Calculated properties

Task: estimate the PBEsol ΔSCF on r²SCAN+rVV10 geometries result for a surface Ir atom (bonded to O and 9 Ir, and to Hf of the adsorbate; 1.3 Å below the adsorbate-free surface's top heavy atom) beside intact adsorbed Hf(NMe2)4 on O-covered Ir(111) (0.25 ML, fcc sites, 2×2) (adsorption density 0.98 nm⁻²) (remark: its lab check passed, but had no case like this).
Answer: Ir 4f7/2 binding energy (referenced to the Fermi level, calibrated to one measured line) 60.70 eV and Ir 4f7/2 core-level shift with respect to the substrate line -0.11 eV